First-principles data

| crystal | system | theory | remark | energy of the crystal that it was cut from relative to the bulk monoclinic (P21/c) phase [meV per cation] |
|---|---|---|---|---|
| substrate-free HfO₂ film with a thickness of 4 cation layers, cut parallel to the (001) plane of the polar Pca21 crystal | P ∥ c, 2 H₂O(ads) per face, 26 Å² cell | LDA on r2SCAN+rVV10 geometries | not checked against measurements | 48.6 |